Simulation summary

HSE06 hybrid DFT run on an As vacancy near the interface of Al2O3 on As-terminated GaAs(001), 6.5 Å into the GaAs from interface 1, the upper As-terminated (001) face of GaAs against Al2O3, at a site bonded to 4 Ga (remark: one site in one model; a metastable level; not converged with the cell's size; this method missed its lab check; includes rebonding) finished: E_T,vert(0→-1) − E_V(GaAs) = 1.06 eV, structural relaxation energy after vertical charging, q = 0 to q = -1 = 0.42 eV, E_T,vert(-1→0) − E_V(GaAs) = 0.28 eV, structural relaxation energy after vertical charging, q = -1 to q = 0 = 0.37 eV, mass-weighted displacement ΔQ between charge states 0 and -1 = 6.9 amu^½ Å